First-principles data

dielectric-dependent range-separated hybrid r2SCAN predicts that As_Se in free-standing monolayer 2H-WSe<sub>2</sub> has a ground-state charge for electron chemical potential at midgap of -1 e, an upper limit of the stable charge-state range of 0.00 e and a lowest thermodynamically stable charge state of -1 e. r2SCAN+rVV10 gives B_S in free-standing monolayer 2H-MoS<sub>2</sub> a ground-state charge for electron chemical potential at midgap of -1 e. dielectric-dependent range-separated hybrid r2SCAN predicts that an adatom of O on free-standing monolayer WS2 (2H) under 2% biaxial compression has a ground-state charge for electron chemical potential at midgap of 0.00 e, an upper limit of the stable charge-state range of 0.00 e and a lowest thermodynamically stable charge state of -1 e.